Calculated properties

We ran a collision-limit estimate on ωB97M-V//PBE0-D3(BJ) with Lindemann falloff on the gas-phase reaction AlHI2 → AlI2 + H (remark: not checked against measurements) and found that its upper-limit log10 k (k in s⁻¹) at 300 °C with 100 Pa of N2 as bath gas is -17.8.
When the wet-etch step in which aqueous OH⁻ breaks the Ge-Sn bond of the GeSn cluster model GeH2(OH)-SnH3 (3 additional explicit water molecules, 1 M etchant, direct pathway without adduct formation) is calculated with PBE0-D3(BJ)/SMD//B3LYP-D4 (remark: this method missed its lab check; the change with temperature is unreliable), the common logarithm of the transition-state theory (TST) rate per bond per second in 1 molar etchant at 80 °C is -0.1.
We ran HSE06 on substitutional Li on the In site (Li_In) in bixbyite In2O3 in Ia-3, cubic (at the In site with 6 O neighbors (average distance 2.19 Å), spin moment 1 μB in the -1 charge state and 0 μB in the -2 charge state) (remark: one charge is never the lowest (negative U); the carrier changes its orbital on the way; the host also self-traps holes; from an extrapolated curve; such barriers missed their lab check, and real ones can be far lower) and found that its hole capture barrier E_b (classical, CCD, initial charge state q = -2) is 0.05 eV.
When the wet-etch step in which aqueous HF2⁻ breaks the Si-O bond of the SiO2 cluster model Si(OSiH3)2(OH)-OSiH3 (with 3 extra explicit water molecules and 1 M etchant, via an associative route) is calculated with PBE0-D3(BJ)/SMD//B3LYP-D4 (remark: this method missed its lab check), the effective activation Gibbs energy at 25 °C (maximum rise above the lowest preceding minimum, reactants included) is 53.0 kJ/mol and the common logarithm of the transition-state theory (TST) rate per bond per second in 1 molar etchant at 25 °C is 3.5.
We ran r2SCAN on HSE06 geometries on a P–B defect pair (P_Si–B_Si) in beta-Si3N4 in P6_3/m, hexagonal (charge +1, spin 1/2, about C1 symmetry, nucleus: N with 1 B at 1.71 Å and 2 Si at 1.82 Å, with the most spin) and found that its C_Q(¹⁴N) is 2.61 MHz and its atomic spin population (Voronoi partitioning) is 0.663 electrons.
We ran PBEsol + Boltzmann transport with a constant mean free path on tetragonal Zr-Ni compound Zr9Ni11 in I4/m, tetragonal (structure optimized with r2SCAN) (remark: the same calculation in r2SCAN missed its lab check) and found that its 295 K ordinary Hall coeff. (low field, B along a, − for electrons, + for holes) is 3.28 ×10⁻¹⁰ m³/C, its weak-field ordinary Hall constant at 295 K for a c-axis field (positive if hole-like) is 5.11 ×10⁻¹⁰ m³/C and its ordinary Hall effect (OHE) coefficient averaged over orientations at 295 K (weak field, negative for electrons) is 3.89 ×10⁻¹⁰ m³/C.
We ran transition-state theory on rev-vdW-DF2//r2SCAN+rVV10 on bis(ethylcyclopentadienyl)ruthenium adsorbed on a full inhibitor layer of butanal (bound by butanal → C4H7O* + ½ H2; 3.8 per nm²), less one molecule per cell, on clean Ru(0001) surface (lateral cell area 1.57 nm², under 10 Pa of gas) (remark: not checked against measurements; the inhibitors move aside, over an unknown barrier; with estimated vibrations) and found that its log10 of the equilibrium fractional coverage by the intact molecule at 250 °C, ignoring reactions is -7.3.
We ran RPBE//rev-vdW-DF2 on SiH4* → SiH3* + H* on O-precovered, Si-terminated tetragonal MoSi2(112) (7.3 O/nm²) (1.24 nm² surface supercell) (remark: the layer has a lower arrangement that the search missed; the surface itself rearranges; counts from the reactant's rearranged layer; may include a further rebuilding of the surface) and found that its apparent activation barrier, referenced to the gas-phase reactant is 0.84 eV.